compound, symmetry, case, method, ionization potential [eV], observed
Mg3Se2S, Cc, (010)-oriented surface, r2SCAN+rVV10, 6.41, -
CuP2O6, C2/c, (110) surface, r2SCAN+U+rVV10, 7.47, -
2H-SiC, P63mc, (10-10) surface, r2SCAN, 5.75, "SiC (cubic, F-43m): ionisation energy 7 eV (photoemission threshold)"
KAgMgSnO4, P21/c, (101)-oriented surface, r2SCAN, 4.37, -
NaCa3AlAs2Se2, P21/c, (001)-oriented surface, r2SCAN+rVV10, 3.58, -
GaAlSe3, C2/m, (100)-oriented surface, r2SCAN+rVV10, 6.22, -
MoO3, Ama2, (010) surface, r2SCAN, 8.52, MoO3 (Pnma): ionisation energy 9.5 eV
Li2WN2, P63/mmc, (0001)-oriented surface, r2SCAN, 2.63, -
Cs2MgSnSe2S2, P-421m, (110)-oriented surface, r2SCAN+rVV10, 3.59, -
Ra(NO3)2, P-1, (011)-oriented surface, r2SCAN+rVV10, 7.19, -
beta-SnS, -, (010)-oriented surface, r2SCAN+rVV10, 4.33, "SnS (Pnma): ionisation energy 4.71 eV (single crystal, 300 K, XPS)"
FeReO5, Cc, (010) surface, r2SCAN+U+rVV10, 7.23, -